When one Ar atom in amorphous HfAl2O5 (at one cell's bottleneck, in a ring of 4 Al, 1 Hf and 5 O atoms, centred 1.89 Å from the nearest atom of the undisturbed glass, closest contact Ar to Al 2.35 Å) is calculated with rev-vdW-DF2 on r²SCAN+rVV10 geometries (remark: not checked against measurements; a learned potential made the glass; bonds of the glass change; one of the path's saddles is unconfirmed, so the barrier may be too low), the permeation activation energy E<sub>P</sub> (maximum along the most favorable pathway through the glass, measured from the free gas) is 4.95 eV and the bottleneck energy of the easiest diffusion path through the glass, relative to the most stable site is 3.71 eV.
We ran r²SCAN+rVV10 on the band of the Zr-O stretch of OH bonded to two Zr (mixed with the bend of OH bonded to two Zr; one mode per cell) at the reacting site after the step O-H* + MoO2Cl2 → O-MoO2Cl* + HCl on hydroxylated m-ZrO<sub>2</sub>(001) with 7.5 bridging OH/nm² (1.1 nm² supercell) (remark: not checked against measurements; the product may have lower forms; less sure, as it couples to atoms that were held) and found that its infrared intensity per cell for polarization perpendicular to the surface is 0.4 km/mol.
When F-43m SiGe with [Zn_Si] = 1.5×10²¹ cm⁻³ (6.25% of Si sites) (atomically ordered alloy, neutral dopants on a regular lattice, r2SCAN cell of the dopant-free crystal, SOC off) is calculated with LAK on r²SCAN geometries (remark: not checked against measurements), the E<sub>VBM</sub> − E<sub>F</sub> (pristine host, rigid bands, equal hole concentration) is 0.660 eV and the DOS(E<sub>F</sub>) of the pristine host under equivalent rigid-band hole doping is 7.8e+21 per eV per cm³.
We ran ωB97M-V//ωB97X-D3(BJ) on the gas-phase dissociation MnCp(CO)(SMe2)⁻ (in loosely held pieces) → Mn(CO)(SMe2)⁻ (rearranged) + Cp (remark: not checked against measurements; a ground state's spin is unsure; spin-contaminated) and found that its D(0 K) is 0.75 eV.
When the oxidation of the Ge-Ge bond in the Ge(GeH<sub>3</sub>)<sub>3</sub>-GeH<sub>3</sub> cluster (a model for germanium) by H<sub>2</sub>O<sub>2</sub> in the presence of F⁻ in aqueous medium (one-step oxidation mechanism, with 3 additional explicit waters, etchant as a preformed complex at 1 M) is calculated with LC-ωPBE-D3(BJ)/SMD//B3LYP-D4 (remark: this method missed its lab check; the change with temperature is unreliable; ωB97M-V's barriers for Ge and SiGe are far above those from measured etch rates), the base-10 logarithm of the per-bond Eyring rate in s⁻¹ at 80 °C and a pre-associated etchant concentration of 1 mol L⁻¹ is -16.2.
We ran HISS on the O<sub>i</sub> defect in o-HfO<sub>2</sub> (#29) (M<sub>tot</sub> = 1 μ_B at q = +1, M<sub>tot</sub> = 0 μ_B at q = 0) (remark: one charge is never the lowest (negative U); this method missed its lab check) and found that its trap level E<sub>t</sub> − E<sub>v</sub> (+1/0) is 1.23 eV and its donor ionization energy (+1/0) is 5.74 eV.
We ran LAK on r²SCAN geometries on an In atom (bonded to 6 O at 2.13 to 2.41 Å) in a-InZnO (In:Zn = 5:1) (defect-free quenched configuration #5) (remark: such values missed their lab check, which had only other elements; a learned potential made the glass) and found that its quadrupole coupling constant C_Q of ¹¹⁵In is -174 MHz.
We ran ωB97M-V/SMD//B3LYP-D4 on the aqueous cleavage of the Si-N bond of Si(NH2)F2-NHSiH3 (a cluster model of silicon nitride) by HF with H3PO4 (3 further explicit waters, etchant at 1 mol/L, its parts already together, an alternative to the lowest path found, associative path) (remark: this method missed its lab check; ωB97M-V's Si-N barriers are far below those from measured etch rates) and found that its Gibbs free energy barrier at 25 °C (largest rise from the reactants or any preceding minimum) is 86.5 kJ/mol.
We ran LAK on r²SCAN geometries on an O atom (bonded to 3 In at 2.05 to 2.26 Å) in amorphous indium gallium zinc oxide with an atomic ratio of In:Ga:Zn = 5:1:3 (defect-free quenched configuration #5) (remark: such values missed their lab check; a learned potential made the glass) and found that its oxygen-17 quadrupolar coupling C_Q is 4.41 MHz.
When a Zn atom (bonded to 5 O; to 4 O without the defect; 3.97 Å from the defect) at an O vacancy (charge +2; the missing O was bonded to 2 Ga and 1 Zn; nearest metals Ga at 2.0 Å, Ga at 2.1 Å, Zn at 2.5 Å, Ga at 3.3 Å and Ga at 3.4 Å) in a-GaZnO (Ga:Zn = 1:1) is calculated with DFT-r2SCAN (remark: not checked against measurements; a learned potential made the glass; without the cell's charged background, about 0.2 eV higher per unit of positive charge; with the core hole its sign may differ), the initial-state chemical shift of the Zn 1s binding energy from its mean in the defect-free film is -0.47 eV and the ΔE<sub>B</sub>(Zn 1s, initial state) with respect to the same site in the defect-free cell is -0.05 eV.
When the reaction Sn* + 4 F* + SiBr4(g) → Sn vacancy + SnF3Br(g) + SiFBr3(g) at a top Sn atom (originally bonded to 6 F) on SnF<sub>4</sub>(001) surface (surface unit cell of 1.65 nm²) is calculated with RPBE//r²SCAN+rVV10 (remark: r2SCAN+rVV10 missed its lab check on which materials etch), the overall reaction energy per atom removed is 0.42 eV.
When the aqueous cleavage of the Si-N bond of Si(NH2)2(OH)-NHSiH3 (a cluster model of silicon nitride) by HF2⁻ (4 further explicit waters, etchant at 1 mol/L, associative path) is calculated with ωB97M-V/SMD//B3LYP-D4 (remark: this method missed its lab check), the electronic energy of the reactant complex relative to the isolated reactants is -57.4 kJ/mol, the electronic energy of the first transition state (Si-F bond formation) relative to the separated reactants is -39.4 kJ/mol, the electronic energy ΔE of the first intermediate (an adduct) with the separated reactants as zero is -112.8 kJ/mol, the electronic energy of TS2 (H transfer) relative to the separated reactants is -40.2 kJ/mol, the electronic energy of the addition intermediate Int2 relative to the separated-reactant asymptote is -42.4 kJ/mol and the relative electronic energy of TS3 (H transfer, separated reactants set to zero) is -41.8 kJ/mol.
We ran DFT-r2SCAN on an O atom (bonded to 1 In and 3 Zn; 3.59 Å from the defect) at interstitial H (charge +1; as a hydroxyl; nearest metals Zn at 2.5 Å, Zn at 2.5 Å, In at 2.7 Å, In at 3.0 Å and In at 3.0 Å) in amorphous In-Zn oxide (In:Zn = 1:1) (remark: such values missed their lab check; a learned potential made the glass) and found that its oxygen-17 quadrupolar coupling C_Q is 2.26 MHz and its quadrupole asymmetry parameter η is 0.45.
We ran HSE06 ΔSCF on r²SCAN+rVV10 geometries on a C atom (in C4H10Ga; bonded to 3 H and C; one of 2 alike) of reacted GaEt3 (split into C4H10Ga (on Ge) and C2H5 (on Si)) on clean Si<sub>0.5</sub>Ge<sub>0.5</sub>(100)-p(2×2) with buckled dimers (adsorption density 0.82 nm⁻²) (remark: its lab check passed, but had no case like this; one random arrangement of the alloy; other products may be lower) and found that its BE(C 1s) relative to E<sub>vac</sub> of the surface prior to adsorption (single-line experimental calibration) is 289.49 eV.
When a surface W atom (bonded to 10 W, and to Si of the adsorbate; level with the adsorbate-free surface's top heavy atom) beside reacted Si(nPr)(OMe)3 (split into C5H13O2Si (on W) and CH3O (on W)) on W(110) (clean surface) (adsorption density 0.67 nm⁻²) is calculated with r²SCAN on r²SCAN+rVV10 geometries (remark: other products may be lower), the Q<sub>Bader</sub> of W (ground state) is -0.02 e and the Bader atomic charge q(W) in the core-hole final state, hole charge counted is -0.68 e.
We ran DFT-PBEsol on a supported Mn_5 cluster on bare TiC(100) (unreacted with the surface) (remark: the same calculation in r2SCAN+rVV10 missed its lab check) and found that its ΔE(upright or heaped − flat-lying) is -0.28 eV.
We ran rev-vdW-DF2 on the reaction Co(iPr-amd)2(g) + 2 SiH3CH3(g) → CoSi2(s) + 2 HiPr-amd(g) + C2H4(g) + 3 H2(g) (HiPr-amd: N,N'-diisopropylacetamidine, iPr-amd: N,N'-diisopropylacetamidinate) (remark: this method missed its lab check, putting depositions too far uphill) and found that its ΔE<sub>elec</sub> of reaction is -1.81 eV, its free energy change of the reaction at 200 °C, 1 bar of each gas is -3.71 eV, its free energy change of the reaction at 300 °C, 1 bar of each gas is -4.08 eV and its free energy change of the reaction at 400 °C, 1 bar of each gas is -4.46 eV.
We ran HISS on interstitial F in bixbyite In2O3 (Ia-3) (net spin 1 μB at charge 0 and 0 μB at charge -1) and found that its configuration coordinate displacement ΔQ for the 0/-1 transition is 5.55 amu^½ Å and its largest atomic displacement between the 0 and -1 charge states is 0.65 angstrom.
When an In atom (bonded to 5 O at 2.02 to 2.27 Å) in a-InGaO (In:Ga = 3:1) (defect-free quenched configuration #5) is calculated with LAK on r²SCAN geometries (remark: such values missed their lab check, which had only other elements; a learned potential made the glass), the quadrupole coupling constant C_Q of ¹¹⁵In is -146 MHz.
We ran r²SCAN molecular dynamics on one impact of a neutral 15 eV Ar atom on single-layer WS<sub>2</sub> nanosheet (at normal incidence, lateral offsets 0.49 Å from S at the top and 1.42 Å from W 1.6 Å down from the top, surface at 0 K, at F<sub>max</sub> on the projectile) (remark: one trajectory, not a mean) and found that its projectile force F<sub>proj</sub> is 17.2 eV/Å, its projectile distance to the closest sulfur atom is 1.83 angstrom, its projectile depth below the topmost host atom (negative if above) is -1.51 angstrom and its kinetic energy (KE) of the impinging particle is 5.47 eV.
We ran PBEsol ΔSCF on HSE06 geometries on an As atom (bonded to 1 Al at 2.43 Å and 3 Ga at 2.45 to 2.46 Å; 4.0 Å from the defect's centre; 4.9 Å into the Al0.25Ga0.75As from the interface) at Ga on As's site (charge 0; spin moment 2 μB; 4.9 Å into the Al0.25Ga0.75As from the interface) in a stack of coherent epitaxial film of Al<sub>0.25</sub>Ga<sub>0.75</sub>As on the (001) surface of GaAs (remark: atoms' shifts narrowly missed their lab check; one small model of the interface; the alloy is an ordered stand-in; the mean of any spin-split line) and found that its As 3d core-level shift (CLS) referenced to the same atom in the defect-free cell is -0.18 eV.
We ran HSE06 ΔSCF on r²SCAN+rVV10 geometries on a surface Si atom (bonded to 4 N; 0.6 Å below the adsorbate-free surface's top heavy atom) beside reacted NF3 (split into N (on N) and 3 × F (on Si)) on bare β-Si<sub>3</sub>N<sub>4</sub> (0001) surface (adsorption density 0.67 nm⁻²) (remark: its lab check passed, but had no case like this; the surface is metastable, as it has a lower form; other products may be lower) and found that its BE(Si 2p3/2) relative to E<sub>vac</sub> of the surface prior to adsorption (single-line experimental calibration) is 107.71 eV and its ΔBE(Si 2p3/2) vs. the substrate peak is 0.90 eV.
We ran DFT-r2SCAN on a Ti atom (bonded to 1 H at 1.82 Å and 3 N at 2.05 to 2.11 Å; bonded to the added H; in the electrode's outer plane that the polarization points towards) at interstitial H (1.8 Å into the orthorhombic Hf0.5Zr0.5O2 from the electrode's outer plane that the polarization points towards) in a stack of TiN(111)/orthorhombic Hf<sub>0.5</sub>Zr<sub>0.5</sub>O<sub>2</sub>/TiN(111) stack (remark: one small model of the interface; the stack's own moments are left out) and found that its topological (Bader) charge of Ti in the ground state is 1.43 e.
We ran DFT-r2SCAN on Sr+Sn co-substituted GaN in the zinc blende structure (cation site fractions: Sr 12.5%, Sn 12.5%) (relaxed lattice parameters and positions (zero stress), one Ga<sub>36</sub>Sr<sub>6</sub>Sn<sub>6</sub>N<sub>48</sub> SQS, no configurational averaging) (remark: not checked against measurements) and found that its total energy difference with respect to the wurtzite phase is 20.5 meV per formula unit.
When an N atom (in C8H24N4Ta; bonded to 2 C and Ta, and to Ru of the surface; one of 2 alike) of reacted Ta(NMe2)5 (split into C8H24N4Ta (on Al and Ru), C2H5N (on Al and Ru) and H (on Ru)) on bare (110) face of RuAl (adsorption density 1.00 nm⁻²) is calculated with r²SCAN ΔSCF on r²SCAN+rVV10 geometries (remark: not checked against measurements; other products may be lower), the core-level N 1s binding-energy shift (relative to N bonded to 2 C and Ta in gaseous Ta(NMe2)5, a mean over 5 such atoms, after adding the adsorbate-free surface's work function) is 0.36 eV, the initial-state part of the N 1s shift (relative to N bonded to 2 C and Ta in gaseous Ta(NMe2)5, a mean over 5 such atoms, after adding the adsorbate-free surface's work function) is 2.43 eV and the final-state (screening) part of the N 1s shift (relative to N bonded to 2 C and Ta in gaseous Ta(NMe2)5, a mean over 5 such atoms, after adding the adsorbate-free surface's work function) is -2.07 eV.
We ran r²SCAN with a full core hole on an O atom (neighbours Zn at 1.96 Å (which has 5 O), Zn at 2.06 Å (4 O), In at 2.17 Å (5 O), In at 2.31 Å (5 O)) in amorphous indium gallium zinc oxide with an atomic ratio of In:Ga:Zn = 2:1:3 (no defects, quench #7, broadening = 1 eV, energy calibrated to expt. ZnO peak) (remark: such values missed their lab check; a learned potential made the glass) and found that its rising-edge energy at 0.25 Mb in the O K-edge absorption spectrum is 531.78 eV, its O K-edge XAS centroid (528–548 eV) is 538.19 eV, its position of the 1st of 2 absorption peaks at the O K edge is 533.3 eV and its O K-edge XAS peak position (peak 2 of 2) is 541.4 eV.
When nitrogen incorporated in place of oxygen in an amorphous Ga-Zn-O network (Ga-to-Zn ratio of 5 to 1) (O site originally coordinated by two Ga at 1.81 and 1.92 Å and one Zn at 2.02 Å) is calculated with HISS (remark: a learned potential made the glass; not checked against measurements, and a related check on crystals missed; one site in one model), the trap depth E<sub>c</sub> − E<sub>t</sub> (+1/-1) is 2.06 eV and the trap level E<sub>t</sub> − E<sub>v</sub> (+1/-1) is 2.38 eV.
When the band of the antisymmetric N-C stretch of CH3 bonded to N (the higher in wavenumber of 2 such; 2 modes per cell) at the reacting site after the step N-H* + Hf(NMe2)4 → N-Hf(NMe2)3* + HNMe2 on NH<sub>2</sub>/H-terminated AlN(10-10) (one NH<sub>2</sub> on each surface Al, one H on each surface N) (0.9 nm² supercell) is calculated with r²SCAN+rVV10 (remark: noisy force constants; the product may have lower forms), the harmonic freq. (intensity-weighted avg.) is 1171 cm⁻¹ and the harmonic frequency ω of the deuterated analog (D for H) is 1169 cm⁻¹.
We ran HSE06 (partly with r²SCAN force constants) + T-matrix on V_O in rhombohedral GaInZnO<sub>4</sub> (#160) (ordered structural model, O site with 3 Ga and 1 Zn nearest neighbors, q = +2) (remark: not checked against measurements; the defect's scattering is probably a little low; a charged defect's resonance can depend on the cell's size; the change in the bonds probably reaches beyond the atoms calculated; the real, disordered material conducts heat much less well; a lower structure may have been missed; this charge state may not be the stable one) and found that its minimum resonant phonon-scattering frequency, sharp or broad, from the phase shifts δ(ω) is 3.1 THz.
When the reaction Cu* + 2 Cl* + HNMe2(g) → Cu vacancy + CuCl(NMe2)(g) + HCl(g) at a top Cu atom (originally bonded to 4 Cl) on CuCl2(001) (1.67 nm² cell) is calculated with rev-vdW-DF2//r²SCAN+rVV10 (remark: r2SCAN+rVV10 missed its lab check on which materials etch; a lower magnetic state may exist; its electronic state is in doubt), the overall reaction energy per atom removed is 2.76 eV.
When the gas-phase dissociative ionization e⁻ + Ti(NH2)(NMe2)2 → Ti(NH2)(NMe2) + NMe2⁺ (rearranged) + 2 e⁻ is calculated with PBE0-D3(BJ)//ωB97X-D3(BJ) (remark: not checked against measurements; a structure keeps a stray imaginary mode), the 0 K thermochemical limit for the reaction is 9.33 eV.
We ran LDA on r²SCAN+rVV10 geometries on a free-standing (10-10) film of 6 cation layers cut from wurtzite (P63mc) ZnO (2×1 cell, bare, doped with 1 Be for Zn per 34 Å² cell, dopants in the second cation layer) (remark: the same calculation in r2SCAN+rVV10 missed its lab check) and found that its E<sub>seg</sub>(Be) vs. slab center, negative means segregation is favored is -0.026 eV per Be.